Q: What does r2SCAN+rVV10 give for Ba-substituted m-phase ZrO2 (P21/c) with a Ba cation fraction of 6.25% and a compensating O-vacancy fraction of 3.12% (-2% biaxial strain relative to the polar phase's (001) plane, lowest-energy orientation for this phase, one Zr30Ba2O62 SQS cell) (remark: not checked against measurements)?
A: The shortest edge of the pseudocubic cell is 4.955 Å, the middle edge of the pseudocubic cell is 5.209 Å and the longest edge of the pseudocubic cell is 5.373 Å.

Q: What does r2SCAN+rVV10 give for Sc-substituted Pbca HfO2 (6.25% of cation sites) carrying both compensating (1.56%) and uncompensated (1.56%) vacancies on the O sublattice (unstressed, disorder represented by a single Hf30Sc2O62 quasirandom cell) (remark: not checked against measurements)?
A: The shortest edge of the pseudocubic cell is 4.992 Å, the middle edge of the pseudocubic cell is 5.047 Å and the longest edge of the pseudocubic cell is 5.212 Å.